Calculated properties

formula & space group & theory & result \\
\hline
Cl6MgNaTi & C2/c & r²SCAN+U & cell volume per atom 23.8 A^3/atom \\
CsO8P2Sb & P-3 & r²SCAN & bulk modulus B 33 GPa \\
CrO2Pt & R-3m & r²SCAN+U & cell volume per atom 11.2 A^3/atom \\
Pt5TiZn2 & I4/mmm & r²SCAN & unscreened plasma frequency 3.74 eV; RMS Fermi velocity 3.91 ×10⁵ m/s; ρλ 15.0 ×10⁻¹⁶ Ω m²; min. plasma freq. 3.60 eV; largest intraband plasma frequency 4.02 eV; product of bulk resistivity and mean free path (ρ_0λ) along the optimal axis 14.8 ×10⁻¹⁶ Ω m² \\